First-principles data

According to r2SCAN ΔSCF on r2SCAN+rVV10 geometries, a surface Cu atom (bonded to O, and to N of the adsorbate; 0.4 Å below the adsorbate-free surface's top heavy atom; one of 2 alike) beside intact adsorbed HfCp(NMe2)3 on clean Cu2O(111) slab (coverage 0.81 per nm²) (remark: its lab check passed, but had no case like this; another termination may be more stable; the surface is metastable, as it has a lower form; partly dissociated, with a bond stretched by over 18%; less sure for a transition metal in a compound) has a core-level Cu 2p3/2 binding-energy shift (relative to the substrate's own line) of 0.22 eV, an initial-state part of the Cu 2p3/2 shift (relative to the substrate's own line) of -0.14 eV and a final-state (screening) part of the Cu 2p3/2 shift (relative to the substrate's own line) of 0.36 eV.